With optB86b-vdW, we obtain for monolayer WS2 supported on a monolayer of polar α-phase In2Se3 (√7×√7 on 2×2 cells, rotated by 19°, the polar layer strained to fit, the polar layer's dipole away from WS2, which lies on its sixfold side) (remark: not checked against measurements) a valence band edge Ev of WS2 referenced to the vacuum level beneath the polar layer of -4.975 eV, a conduction band offset of WS2 relative to the polar layer of 1.622 eV and a conduction-band minimum (CBM) energy of WS2, with the vacuum level below the polar layer set to zero of -3.084 eV.